formula & space group & case & method & remark & result \\
\hline
a-InZnO (In:Zn = 1:3) & - & O atom (bonded to 4 Zn; 3.19 Å from the defect) at an O vacancy holding two H (charge +2; as one H on metal and a hydroxyl; the missing O was bonded to 4 Zn; nearest metals Zn at 1.9 Å, Zn at 1.9 Å, Zn at 2.1 Å, Zn at 3.2 Å and Zn at 3.4 Å) & HSE06 on r2SCAN geometries & such values missed their lab check; a learned potential made the glass & nuclear quadrupole coupling constant C_Q of ¹⁷O -1.34 MHz \\
wurtzite cadmium sulfide & P6$_3$mc, no. 186 & K-on-Cd substitution & r2SCAN+rVV10 with HSE06 band edges + a polaron self-interaction correction & a charge may not be stable; such peaks were too low in GaN; this method missed its lab check on levels & emission peak energy for radiative electron capture in charge state 0 1.21 eV \\
cubic RuSi (ruthenium monosilicide) & Pm$\bar{3}$m, no. 221 & vacancy-mediated migration of Sn, substitutional on the Si site, paired with V_Si & RPBE on r2SCAN geometries & not checked against measurements; activation energies built on it missed their lab check & E$_m$ (3D) 2.34 eV; maximum saddle-point energy of the dopant-moving jumps, with the lowest dopant–vacancy pair as zero 2.34 eV \\
a-InGaO (In:Ga = 1:2) & - & O atom (bonded to 1 In and 2 Ga; 2.62 Å from the defect) at interstitial H (charge -1; as H on metal; nearest metals In at 1.8 Å, In at 2.0 Å, Ga at 2.7 Å, Ga at 2.9 Å and Ga at 3.0 Å) & r2SCAN & not checked against measurements; a learned potential made the glass; usually not the lowest form at this charge; without the cell's charged background, about 0.2 eV higher per unit of positive charge; with the core hole its sign may differ & initial-state O 1s binding energy relative to the average for oxygen in the defect-free film 0.10 eV; initial-state O 1s core-level binding energy shift relative to the same atom in the defect-free structure 0.04 eV \\
bixbyite scandium oxide & - & Sc vacancy neighboring a Zr-on-Sc substitution, defect charge -2, sites: Sc (6 × O at 2.12 Å) and Sc (6 × O at 2.08–2.16 Å) & r2SCAN & such values missed their lab check & initial-state O 1s core-level binding energy shift relative to the pristine crystal for an atom 1.5 Å from the defect center -0.60 eV; initial-state O 1s core-level binding energy shift relative to the pristine crystal for an atom 1.6 Å from the defect center -0.71 eV; initial-state O 1s core-level binding energy shift relative to the pristine crystal for an atom 2.7 Å from the defect center -1.09 eV; initial-state O 1s core-level binding-energy shift relative to the perfect crystal (single atom 2.8 Å from the defect center, lower value of the 2 inequivalent sites at that distance) -0.25 eV; initial-state O 1s core-level binding energy shift relative to the pristine crystal for an atom 2.8 Å from the defect center (higher value of 2 inequivalent site types at that distance) -0.16 eV; initial-state O 1s core-level binding energy shift relative to the pristine crystal for an atom 3.0 Å from the defect center -1.10 eV \\
amorphous indium gallium zinc oxide with an atomic ratio of In:Ga:Zn = 3:2:1 & - & O atom (bonded to 3 In at 2.09 to 2.16 Å), pristine, quenched model 4 & r2SCAN & such values missed their lab check; a learned potential made the glass & nuclear quadrupole coupling constant C_Q of ¹⁷O 3.09 MHz; asymmetry η$_Q$ of the quadrupole coupling tensor 0.66 \\
gas-phase dissociation NbF5(OMe2)⁻ → NbF4(OMe2)⁻ (as loosely held pieces) + F & - & - & ωB97M-V//ωB97X-D3(BJ) & not checked against measurements & fragmentation energy at 0 K 5.85 eV \\
Cu at the Σ5 symmetric tilt grain boundary with [001] tilt axis and (210) GB plane in bcc W & - & areal solute density 1/0.90 nm⁻² & RPBE & only its sign in r2SCAN was checked against measurements & change in Griffith work of interfacial separation per solute atom (Rice-Wang, negative if embrittling), solute at the energetically preferred site on either fracture surface -0.88 eV \\
Q³ α-cristobalite SiO$_2$(101) surface (4.9 SiOH nm⁻²) & - & band of the O-H stretch of OH bonded to Hf (2 modes per cell) at the reacting site before the step O-Hf(NEtMe)(OH)2* + H2O → O-Hf(OH)3* + HNEtMe (earlier: Hf(NEtMe)4 binds at O-H and loses NEtMe as HNEtMe, then H2O replaces the grafted group's NEtMe with OH, releasing HNEtMe (twice)), computational cell 1.6 nm² in area & r2SCAN+rVV10 & not checked against measurements & IR intensity per cell with the field normal to the surface 14 km/mol \\
wurtzite aluminum nitride & P6$_3$mc, no. 186 & P-on-Al substitution, trigonal C_3v center, charge q = 0 & r2SCAN & - & mean separation of the defect's phosphorus atom from 3 neighbouring nitrogen atoms 1.777 Å; total spin magnetic moment 0 μ_B \\
a-InZnO (In:Zn = 5:1) & - & Zn atom (bonded to 4 O; to 5 O without the defect; 3.75 Å from the defect) at interstitial H (charge -1; as a hydroxyl; nearest metals Zn at 2.2 Å, In at 2.4 Å, In at 2.5 Å, In at 2.7 Å and In at 3.1 Å) & r2SCAN & not checked against measurements; a learned potential made the glass; the structure isn't a minimum in HSE06; it may ionize in a larger cell; metals trap two of the electrons, and in HSE06 such forms are almost never as stable as charge +1; includes a lasting rearrangement of the glass; without the cell's charged background, about 0.2 eV higher per unit of positive charge; with the core hole its sign may differ & initial-state Zn 1s binding energy relative to the average for zinc in the defect-free film 0.01 eV; initial-state Zn 1s core-level binding energy shift relative to the same atom in the defect-free structure 0.17 eV \\
amorphous In-Ga-Zn oxide (In:Ga:Zn = 2:1:2) & - & O atom (bonded to 3 In and 1 Zn; 3.60 Å from the defect) at interstitial H (charge -1; as H on metal; nearest metals Zn at 1.7 Å, Zn at 1.7 Å, In at 3.2 Å, In at 3.2 Å and Zn at 3.5 Å) & HSE06 on r2SCAN geometries & such values missed their lab check; a learned potential made the glass; usually not the lowest form at this charge & nuclear quadrupole coupling constant C_Q of ¹⁷O -2.84 MHz \\
reaction Ru(C2H5)Cp(CO)2* → Ru(cyclo[CCHCHCHCH])(C2H5)(CO)2* + H* on Ru(0001) precovered with 7.5 NH per nm² & - & slab area 1.59 × 10⁻¹⁴ cm² per cell & rev-vdW-DF2 & the layer has a lower arrangement that the search missed & d$_{TS}$(C-H), breaking bond 1.60 Å; magnitude of the TS imaginary frequency with the slab atoms held fixed 551 1/cm; q$_{ads}$(TS), net Bader charge -1.24 e; ZPE correction to the forward barrier -0.16 eV \\
SiHCl3 adsorbed on Rh(100) & - & - & r2SCAN+rVV10//rev-vdW-DF2 & the same calculation in rev-vdW-DF2 missed its lab check on binding energies; some starts fell apart, so it may be short-lived & ΔG of adsorption at 200 °C and a pressure of 10 Pa, harmonic adsorbate model 0.32 eV; ΔG of adsorption at 300 °C and a pressure of 10 Pa, harmonic adsorbate model 0.55 eV; ΔG of adsorption at 400 °C and a pressure of 10 Pa, harmonic adsorbate model 0.78 eV \\
beta-Ga2O3 & C2/m & Hf on Ga's site next to interstitial H, charge 0, on the Ga site with 6 O at 1.94 to 2.07 Å & r2SCAN & - & average net Bader charge of 2 oxygen atoms at a distance of 5.3 Å from the defect centre -1.31 e \\
HBr adsorbed on hydroxylated tetragonal SrTiO3(001), SrO-ended, with 3.3 OH that bridge two Sr and 3.3 lattice OH per nm² & - & coverage 0.83 per nm², intact & rev-vdW-DF2//r2SCAN+rVV10 & not checked against measurements; the real surface's reconstruction is left out; the surface is metastable, as it has a lower form; at best metastable, as a reacted form is lower in r2SCAN+rVV10 & adsorption energy (negative if bound) -0.33 eV \\
ZrO$_2$ (polar orthorhombic, No. 29) doped with Al on 6.25% of cation sites and H on 3.12% of anion sites & - & fully relaxed, one Zr$_{30}$Al$_2$O$_{62}$H$_2$ special quasirandom structure (SQS), single-domain, x_1 along the long axis and x_3 along P, with P referenced to fluorite & HSE06 & not checked against measurements & elastic constant C$_{11}$ 327 GPa; elastic constant C$_{22}$ 386 GPa; elastic constant C$_{33}$ 374 GPa; elastic constant C$_{23}$ 127 GPa; elastic constant C$_{13}$ 95 GPa; elastic constant C$_{12}$ 128 GPa \\
the Σ51 (551)[1-10] symmetric tilt grain boundary in fcc Cu & - & pulled along its normal at 0 K with the lateral lattice held, 48-site bicrystal 2.5 Å across at its narrowest with boundaries 12 Å apart, 450 eV cutoff, strain counted from the clean bicrystal's length, tension positive & PBEsol & - & normal stress at 18% strain 18.3 GPa; normal stress at 21% strain 19.8 GPa; normal stress at 22.5% strain 20.6 GPa; normal stress at 23.25% strain 20.8 GPa \\
elementary step Si$_2$H$_6$* → SiH$_3$SiH$_2$* + H* on I-covered Mo(321) with 6.3 preadsorbed I atoms per nm² & - & slab area 1.11 × 10⁻¹⁴ cm² per cell & rev-vdW-DF2 & not checked against measurements; the layer rearranges into a higher form than its reference, and a lower one may exist; an adsorbate has partly split; an adsorbed state may be short-lived; it may split as it lands & ΔE$_{rxn}$ (species adsorbed separately) -0.81 eV \\
amorphous GeS2 & - & reaction S-S + HCl → S-Cl + H-S of one molecule with one S-S bond, at one 2.06 Å bond picked as typical, with the attacked S bonded to 1 S and 1 Ge, and the leaving S to 1 S and 1 Ge at an angle of 100° to the bond, before the molecule comes & r2SCAN+rVV10 & a learned potential made the glass & Bader atomic charge Q of the attacked sulfur centre -0.32 e; partial charge (Bader) on the leaving S -0.31 e \\
B-niobium pentoxide & - & Sr-on-Nb substitution & r2SCAN & - & strontium Bader net charge at a total defect charge of +3 1.69 e; strontium Bader net charge at a total defect charge of +1 1.67 e; strontium Bader net charge at a total defect charge of 0 1.66 e; strontium Bader net charge at a total defect charge of -1 1.65 e; strontium Bader net charge at a total defect charge of -3 1.62 e \\
bare MgO(100) & - & band of the rock of CH3 bonded to Si (mixed with the antisymmetric Si-C stretch of CH3 bonded to Si; the 3rd highest in wavenumber of 3 such; one mode per cell) at the reacting site after the step SiMe3(NMe2) → SiMe3* + NMe2*, computational cell 1.4 nm² in area & HSE06-D3(BJ) & not checked against measurements; the product may have lower forms & IR intensity per cell with the field normal to the surface 0.0 km/mol \\
amorphous indium gallium zinc oxide with an atomic ratio of In:Ga:Zn = 1:2:1 & - & O atom (bonded to 1 In, 2 Ga and 1 Zn; 2.55 Å from the defect) at interstitial H (charge -1; as H on metal; nearest metals Ga at 1.6 Å, Zn at 2.1 Å, In at 2.8 Å, Zn at 3.0 Å and Zn at 3.2 Å) & r2SCAN & not checked against measurements; a learned potential made the glass; usually not the lowest form at this charge; without the cell's charged background, about 0.2 eV higher per unit of positive charge; with the core hole its sign may differ & initial-state O 1s binding energy relative to the average for oxygen in the defect-free film 0.62 eV; initial-state O 1s core-level binding energy shift relative to the same atom in the defect-free structure -0.08 eV \\
fluorinated bixbyite In2O3(111), with 3.4 F per nm² & - & ligand transfer F* + Zn(CH3)2 → CH3* + ZnF(CH3), which hands CH3 to a top In atom (originally bonded to 3 O and 3 F), 1.78 nm² cell & r2SCAN+rVV10 & - & QTAIM charge of the reacting In atom in the transition state 1.82 e; QTAIM charge of the reacting F atom in the transition state -0.81 e; QTAIM charge of the reacting Zn atom in the transition state 1.00 e; QTAIM charge of the reacting C atom in the transition state -0.48 e \\